rev-vdW-DF2 gives O2 adsorbed on Ru(0001) precovered with 1.3 dmbd per nm² (1.59 nm² cell, dmbd: 2,3-dimethylbutadiene) (remark: an adsorbed state may be short-lived) a d(O_ads–Ru_surf), shortest of 1.96 Å and an internal O-O bond length of the adsorbate of 1.44 Å.